Calculated properties

compound & symmetry & case & theory & remark & result \\
\hline
Li2CrO4 & R-3 & electrons & r2SCAN with spin–orbit coupling & The electrons are so heavy that they may hop rather than move in bands, which the calculation assumes & Seebeck coefficient at 300 K (doping 1e+18 per cm³) -810 μV/K; Seebeck coefficient at 300 K (doping 1e+19 per cm³) -612 μV/K; Seebeck coefficient at 300 K (doping 1e+20 per cm³) -413 μV/K; Seebeck coefficient at 300 K (doping 1e+21 per cm³) -217 μV/K \\
MgP2 & Pna21 & - & r2SCAN & - & rms displacement along one axis at 298 K (Mg) 0.110 Å; rms displacement along one axis at 298 K (P) 0.102 Å \\